Computed values

MgRh<sub>2</sub> [Fd-3m], Ir incorporated on the Rh sublattice, 1 of 16 replaced by PET-MAD-S 1.6 (machine-learned potential) → substitution energy E<sub>sub</sub> 0.01 eV
L12 TiCo<sub>3</sub> [Pm-3m], Nb incorporated on the Ti sublattice, 1 of 8 replaced by DFT-PBEsol → substitution energy E<sub>sub</sub> 0.32 eV
CaAl<sub>3</sub>Ge [P1], Sr incorporated on the Ca sublattice, 1 of 5 replaced by hybrid DFT (HSE06) → substitution energy E<sub>sub</sub> -0.21 eV
Y<sub>4</sub>AgIn [P4/mmm], Pd incorporated on the Ag sublattice, 1 of 4 replaced by DFT-PBEsol → substitution energy E<sub>sub</sub> -0.90 eV
Ti<sub>5</sub>Ge<sub>3</sub> [P6<sub>3</sub>/mcm], Cu incorporated on the Ge sublattice, 1 of 12 replaced by rev-vdW-DF2 (remark: doubtful: it includes the strain energy of another functional's geometry) → substitution energy E<sub>sub</sub> 1.80 eV
cubic perovskite SrSiO<sub>3</sub>, Bi incorporated on the Si sublattice, 1 of 8 replaced by SG4 → substitution energy E<sub>sub</sub> 6.88 eV
PbClBr [Pnma], In incorporated on the Pb sublattice, 1 of 8 replaced by PET-OMat-S (machine-learned potential) → substitution energy E<sub>sub</sub> 1.20 eV
TiMnTe4 [P-3m1], P substituting for Te (next to 3 Ti), 1 in 16 by rVV10 → substitution energy E<sub>sub</sub> 0.38 eV
RaBiO<sub>2</sub>I [Cmcm], Te incorporated on the I sublattice, 1 of 8 replaced by AM05 (remark: doubtful: it includes the strain energy of another functional's geometry) → substitution energy E<sub>sub</sub> 2.30 eV
TiVO<sub>3</sub> [P1], Hf incorporated on the Ti sublattice (site 3 of 4), 1 of 8 replaced by WC (remark: not the ground state; doubtful: it includes the strain energy of another functional's geometry) → substitution energy E<sub>sub</sub> -0.27 eV
Ca<sub>2</sub>LaAgF<sub>8</sub> [I4/mmm], Y incorporated on the Ca sublattice, 1 of 4 replaced by DFT (r2SCAN) → substitution energy E<sub>sub</sub> 1.00 eV
Ba<sub>4</sub>As [R-3m], La incorporated on the Ba sublattice (12-fold site), 1 of 28 replaced by PET-OMat-S (machine-learned potential) → substitution energy E<sub>sub</sub> 1.04 eV
Ti<sub>2</sub>AlC MAX phase, Mo incorporated on the Al sublattice, 1 of 8 replaced by DFT-PBEsol → substitution energy E<sub>sub</sub> 2.18 eV
YScPt<sub>2</sub> [P2<sub>1</sub>/m], Pd incorporated on the Pt sublattice (10-fold site), 1 of 16 replaced by DFT-PBEsol → substitution energy E<sub>sub</sub> 0.63 eV
Mg2RuIn [P63/mmc], Sn substituting for In, 1 in 8 by hybrid DFT (HSE06) → substitution energy E<sub>sub</sub> -0.42 eV
Sr<sub>2</sub>Au<sub>4</sub>InSn<sub>3</sub> [C222], Pt incorporated on the Au sublattice (site 2 of 3), 1 of 12 replaced by mBEEF (remark: doubtful: it includes the strain energy of another functional's geometry) → substitution energy E<sub>sub</sub> -0.36 eV
δ-Pd<sub>2</sub>Al<sub>3</sub> [P-3m1], Ni incorporated on the Al sublattice (11-fold site), 1 of 27 replaced by hybrid DFT (HSE06) (remark: doubtful) → substitution energy E<sub>sub</sub> 1.83 eV
NiAs-type AlAs [P63/mmc], Nb substituting for Al, 1 in 36 by MACE-MPA-0 (machine-learned potential) → substitution energy E<sub>sub</sub> -0.14 eV
CdZnSi2P4 [I-4], Au substituting for Cd, 1 in 5 by DFT-PBEsol → substitution energy E<sub>sub</sub> 0.75 eV
Cr3Si-type Mo<sub>3</sub>Si, W incorporated on the Si sublattice, 1 of 8 replaced by rev-vdW-DF2 (remark: doubtful: it includes the strain energy of another functional's geometry) → substitution energy E<sub>sub</sub> 2.03 eV
Ba<sub>3</sub>Si<sub>2</sub>As<sub>4</sub> [C2/c], P incorporated on the As sublattice (next to 2 Si), 1 of 16 replaced by PET-OMat-S (machine-learned potential) → substitution energy E<sub>sub</sub> -0.09 eV
TaSiC<sub>2</sub> [Cm], Ga incorporated on the Si sublattice (site 1 of 2), 1 of 12 replaced by PET-OMat-S (machine-learned potential) → substitution energy E<sub>sub</sub> 0.84 eV
α-ThSi2-type LaGe<sub>2</sub>, As incorporated on the Ge sublattice, 1 of 20 replaced by hybrid DFT (HSE06) → substitution energy E<sub>sub</sub> -0.30 eV
CdZn<sub>2</sub>S<sub>3</sub> [Imm2], Ga incorporated on the Cd sublattice, 1 of 5 replaced by DFT (r2SCAN) → substitution energy E<sub>sub</sub> 1.46 eV